At the HSE06-D3(BJ)//r²SCAN+rVV10 level, the etch step (*Ge)2GeF2 + F(g) → (*Ge)GeF3 + *Ge• (F• breaking the Ge-Ge back bond; once the site has reacted with 1 F2) on Ge(100)(2×1)-F, one F atop each dimer atom (1.28 nm² cell) (remark: not checked against measurements; its electronic state is in doubt) shows a reaction energy from the separated reactants to the product of -2.83 eV.

According to rev-vdW-DF2, the reaction CH2OH* → CH2* + OH* on Si-terminated HfSi(210) (axes b < c < a) (remark: not checked against measurements) has an energy of reaction with all species adsorbed separately of -1.66 eV.

According to rev-vdW-DF2, the reaction Mo((CH3)3CN)(N(CH3)2)* → Mo(N(CH3)2)* + (CH3)3CN* on Mo/Si-terminated tetragonal MoSi2(110) (remark: this method puts whole depositions too far uphill) has an energy of reaction with all species adsorbed separately of 0.39 eV.

According to r²SCAN+rVV10//rev-vdW-DF2, the Ir(111) surface step HCHO(a) → CH2(a) + O(a) (1.9 MeCp/nm² preadsorbed) (1.61 nm² cell) (remark: not checked against measurements; an adsorbed state may be short-lived) has an energy of reaction with all species adsorbed separately of -0.26 eV.

At the optB88-vdW//rev-vdW-DF2 level, the reaction Al(CH3)2* → Al(CH3)* + CH3* on Al/Co-terminated CoAl(110) precovered with 14.3 Al per nm² (0.91 nm² cell) (remark: this method puts whole depositions too far uphill; an adsorbed state may be short-lived) shows an energy of reaction with all species adsorbed separately of -0.90 eV.

According to RPBE//rev-vdW-DF2, the elementary step MoH2(ads) + H(ads) → MoH(ads) + H2(ads) on the Si-terminated (110) surface of Mo5Si3 (remark: this method puts whole depositions too far uphill) has an energy of reaction with all species adsorbed separately of 0.78 eV.

According to optB88-vdW//rev-vdW-DF2, the elementary step SiH2Cl2* → SiHCl2* + H* on NiSi(111) (Ni/Si termination, PF3 precoverage 2.6 nm⁻²) (1.16 nm² cell) (remark: not checked against measurements) has an energy of reaction with all species adsorbed separately of -1.28 eV.

According to RPBE//rev-vdW-DF2, the reaction Zr(CH3O)(MeCp)2(CH3)* → Zr(CH3O)(MeCp)2* + CH3* on Al-terminated D023-ZrAl3(110) (remark: this method puts whole depositions too far uphill) has an energy of reaction with all species adsorbed separately of -0.73 eV.

According to PBE0-D3(BJ) on r²SCAN+rVV10 geometries, the reaction Si-O + NH3 → Si-NH2 + H-O of one molecule with one Si-O bond in ZrSiO4 with an amorphous structure (at one 1.64 Å bond picked as typical, with the attacked Si bonded to 4 O, and the leaving O to 1 Si and 2 Zr at angles of 113° and 132° to the bond) (remark: the same calculation in r2SCAN+rVV10 missed its lab check on reaction energies; a learned potential made the glass; other bonds change too; the search is unsure in glasses with a metal) has a reaction energy relative to the gas-phase molecule and the pristine glass (negative = exothermic) of 1.01 eV.

According to r²SCAN+rVV10//rev-vdW-DF2, the reaction Ti(CH3)* → Ti* + CH3* on Si/Ti-terminated C54-TiSi2(131) (axes a < b < c) (remark: this method puts whole depositions too far uphill) has an energy of reaction with all species adsorbed separately of 0.48 eV.

At the r²SCAN+rVV10 level, the ligand transfer F* + SiI4 → I* + SiFI3, which hands I to a top La atom (originally bonded to 9 F) on (0001) facet of LaF3 (1.33 nm² cell) (remark: not checked against measurements; other bonds change too) shows an energy change of reaction, separated reactants to products after desorption of -0.72 eV, an E(adsorbed products) − E(separated reactants) of -1.57 eV and a product desorption energy of 0.85 eV.

At the optB88-vdW//rev-vdW-DF2 level, the reaction Si2H6* → SiH3SiH2* + H* on Ru/Si-terminated CsCl-type RuSi(110) precovered with 14.4 Si per nm² (0.97 nm² cell) (remark: not checked against measurements; the surface itself rearranges) shows an energy of reaction with all species adsorbed separately of -0.60 eV.

At the rev-vdW-DF2 on r²SCAN+rVV10 geometries level, the reaction Si-H + HCl → Si-Cl + H2 of one molecule with one Si-H bond in hydrogenated amorphous silicon carbonitride (SiCN:H) with 21% H (modelled as Si46N32C26H28) (at one 1.49 Å bond picked for a low transition state and for a low product, with the attacked Si bonded to 1 H, 2 N and 1 C, and the leaving H to 1 Si) (remark: the same calculation in r2SCAN+rVV10 missed its lab check on reaction energies; the glass is a bond-switching model; this glass's gap and easiest reactions may be those of defects) shows a ΔE_r (free gas + empty glass → reacted glass + free gaseous byproduct, < 0 if favorable) of -1.15 eV.

According to rev-vdW-DF2//r²SCAN+rVV10, the reaction OH* + N2H4 → NHNH2* + H2O (surface group's replacement) on hydroxylated wurtzite ZnO(0001), OH_br density = 5.6 nm⁻² (br = bridging) (1.08 nm² cell) (remark: not checked against measurements; the polar slab has an unscreened field) has an E_rxn at the most stable site found (separated products vs. separated reactants) of -0.42 eV.

At the rev-vdW-DF2 level, the reaction CH3CH2C* → CH3CHC* + H* on Al/Cu-terminated η2-CuAl(001) (axes b < c < a) (remark: not checked against measurements) shows an energy of reaction with all species adsorbed separately of 0.38 eV.

According to RPBE//rev-vdW-DF2, the reaction Ru(Me-amd)2(CO)2* + O* → Ru(Me-amd)2(CO)* + CO2* on Ru(0001) (Me-amd: N,N'-dimethylacetamidinate) (remark: this method puts whole depositions too far uphill) has an energy of reaction with all species adsorbed separately of 1.20 eV.